Simulation summary

Crystal; Symmetry; Case; Method; Result
Ge; Fd-3m; ordered alloy formed by replacing 1 out of every 16 Ge atoms with Se, F-43m Ge15Se cell, zero net charge, [111] tensile loading, transverse and shear stresses relaxed; r2SCAN meta-GGA; "strain energy at 1% tensile strain 0.6 meV/atom; strain energy at 2.5% tensile strain 3.7 meV/atom; strain energy at 5% tensile strain 15.1 meV/atom; strain energy at 7.5% tensile strain 33.6 meV/atom; strain energy at 10% tensile strain 58.1 meV/atom; strain energy at 12.5% tensile strain 87.5 meV/atom"
Co; P6_3/mmc; fully relaxed (11-22)[11-2-3] shear deformation; GGA-PBEsol; "strain energy at 12.2% shear strain 57.3 meV/atom; strain energy at 14% shear strain 69.3 meV/atom"